hexagonal Ca2YGa6 (P6/mmm, no. 191), (10-10) facet, 19.0 Å film by LDA → E_surf 1.2 J/m^2
monoclinic Ta2Mo (C2/m, no. 12), (100) facet, 8.0 Å film by EAM (force field) → E_surf 2.4 J/m^2
tetragonal CaRhN (P4/mmm, no. 123), (110) facet, 10.1 Å film by GGA-PBEsol → E_surf 0.8 J/m^2
rhombohedral AgCu8 (R-3, no. 148), (10-11) facet, 7.6 Å film by SevenNet-l3i5 (machine-learned potential) → E_surf 1.6 J/m^2